DFT results

Within DD-PBE0 on HSE06 geometries, Os on Al's site in alpha-Al2O3 (space group R-3c) (charge 0, spin 1/2, about C3 symmetry, nucleus: Al with 6 O at 1.84 to 2.03 Å, 2.69 Å from the atom with the most spin) (remark: the isotropic part lacks core polarization) is found to have an isotropic ²⁷Al HFCC of -2.66 MHz and an axial part b of the aluminum-27 hyperfine interaction (A∥ = A_iso + 2b) of 0.74 MHz. Within DD-PBE0 on HSE06 geometries, aluminum-site hafnium paired with aluminum-site hafnium in w-AlN (charge +1, spin 1/2, about Cs symmetry, nucleus: Al with 4 N at 1.86 to 1.90 Å, 3.15 Å from the atom with the most spin, mean of 2 alike) (remark: the isotropic part lacks core polarization) is found to have an isotropic ²⁷Al HFCC of 16.0 MHz and an axial part b of the aluminum-27 hyperfine interaction (A∥ = A_iso + 2b) of 0.88 MHz.